Calculated properties

With r²SCAN+rVV10, we obtain for Ba2NiSb2 in C2/m a principal component of the electric field gradient at the nickel site of 1.91 ×10²¹ V/m², a quadrupole asymmetry parameter for nickel of 0.40, a modulus of the nickel nuclear quadrupole coupling e²Qq/h of 7.48 MHz and a frequency of the uppermost Ni NQR line of 3.84 MHz.